formula & space group & case & theory & remark & result \\
\hline
pristine TiN(100) & - & reaction Ru(C6H6)(chd) → Ru(chd)* + C6H6* (Ru(C6H6)(chd) = (benzene)(1,3-cyclohexadiene)ruthenium) at a full inhibitor layer of aniline (bound by aniline → C6H6N* + ½ H2; 4.5 per nm²), less one molecule per cell,, in-plane cell area 1.78 nm² & optB88-vdW//r2SCAN+rVV10 & not checked against measurements; from a constrained structure, not a true saddle; its electronic state is in doubt & activation barrier (from the adsorbed state) 3.09 eV \\
gas-phase dissociative electron attachment e⁻ + CoCp(CO)(N2) → Co(CO)(N2) + Cp⁻ & - & - & ωB97M-V//ωB97X-D3(BJ) & not checked against measurements; a ground state's spin is unsure & thermochemical threshold energy at 0 K 1.16 eV \\
GaN (wurtzite), Nd content 16.7% of cation sites & - & zero pressure, one Ga₄₀Nd₈N₄₈ SQS & r2SCAN+rVV10 & not checked against measurements & electromechanical coupling kt² 2.9 % \\
a-InGaZnO₄ obtained at a quenching rate of 270 K ps⁻¹ & - & In atom (neighbours O at 2.04, 2.08, 2.15, 2.19 and 2.28 Å; nearest metal Ga at 2.93 Å; 3.85 Å from the defect) at interstitial H (charge 0; as H on metal; nearest metals Zn at 1.8 Å, Ga at 2.3 Å, Zn at 2.4 Å, Ga at 2.5 Å and Ga at 3.3 Å) & DFT-r2SCAN & a learned potential made the glass; the structure isn't a minimum in HSE06; this form is never the stable one in HSE06 & net s spin on the atom (in its PAW sphere) 0.001 electrons; net p spin on the atom (in its PAW sphere) 0.000 electrons; net d spin on the atom (in its PAW sphere) 0.001 electrons \\
4H-SiC & P63mc & P on C's site next to interstitial H, 4H polytype, charge +1, spin 1/2, on the hexagonal site of C, about Cs symmetry, nucleus: C with 4 Si at 1.86 to 1.90 Å, 4.8 Å from the atom with the most spin & DFT-HSE06 & this charge is never the stable one & principal ¹³C hyperfine value (smallest in size) 10.9 MHz; principal ¹³C hyperfine value (middle in size) 11.0 MHz; principal ¹³C hyperfine value (largest in size) 19.0 MHz; core-polarization part of the isotropic ¹³C hyperfine coupling -2.48 MHz \\
gaseous GeBr4⁺ & - & doublet, cation of: germanium tetrabromide & ωB97X-D3(BJ) & - & zero-point energy 0.109 eV; lowest harmonic wavenumber 66 cm-1; highest harmonic wavenumber 408 cm-1 \\
the aqueous cleavage of the Si-N bond of Si(NH2)2(OH)-NHSiH3 (a cluster model of silicon nitride) by water (helped by HF) & - & 3 further explicit waters, etchant at 1 mol/L, associative path & PBE0-D3(BJ)/SMD//B3LYP-D4 & this method missed its lab check; in ωB97M-V/SMD it lies below a neighboring minimum, so is no barrier from that side & Gibbs energy of the second transition state relative to the separated reactants (H transfer, 25 °C) -3.4 kJ/mol \\
Σ79 (11 1 6)[11-2] symmetric tilt grain boundary in bcc W & - & - & DFT-r2SCAN & not checked against measurements & work of separation 4.93 J/m² \\